Computed values

At the optB88-vdW level, F<sub>S</sub> in TaHfSSe<sub>3</sub> (P3m1) (substituted fraction x = 1/4) (remark: doubtful: the average over energy may be far from the value at the Fermi level itself, and can even change the other way) shows a density of states within about 0.4 eV of the Fermi level of 0.349 states/eV per atom.

At the SG4 level, He<sub>i</sub>[0] in Sn<sub>2</sub>Au<sub>9</sub>Ca<sub>3</sub> (C2/m) (28-site supercell) shows a density of states within about 0.4 eV of the Fermi level of 0.356 states/eV per atom.

At the r2SCAN level, Pb substituting for Ga in Mn2Fe4Ga2C (P4/mmm) (25% Pb) shows a density of states within about 0.4 eV of the Fermi level of 0.555 states/eV per atom, a spin polarisation near the Fermi level of -36.82 %, a net spin moment of the cell of 33.74 μB and a largest spin moment on one atom of 3.140 μB.

According to rev-vdW-DF2, Nb<sub>2</sub>Ta<sub>5</sub>C<sub>7</sub> (R-3m) has a density of states within about 0.4 eV of the Fermi level of 0.328 states/eV per atom.